DFT results

Q: What does GLLB-SC give for CaSi2B2O8 in Pnma?
A: The calculated excess of the least direct gap over the band gap in GLLB-SC is 0.00 eV.